Calculated properties

| crystal | case | method | mean bond length from Y to the ligand's phosphoryl O [Å] | mean bond length from Y to water [Å] | number of hydrogen bonds donated to the outer waters | number of hydrogen bonds accepted from the outer waters |
|---|---|---|---|---|---|---|
| aqueous-phase [Y(H<sub>2</sub>PO<sub>4</sub>)(H<sub>2</sub>O)<sub>7</sub>]2+ | square antiprismatic, singlet, ligand bound by 1 phosphoryl O, protonated at phosphoryl O ×2; ligand, in any protonation state: phosphate | B3LYP-D4/C-PCM with 12 explicit outer waters | 2.256 | 2.436 | 12 | 4 |